Compound & Space group & Method & E$_f$ [eV/atom] \\
\hline
hexagonal NaAg$_3$Ge$_2$O$_6$ & P6$_3$22 & r2SCAN & -1.27 \\
monoclinic mercury vanadium oxide (HgV$_2$O$_6$) & C2/m & r²SCAN+rVV10 & -2.11 \\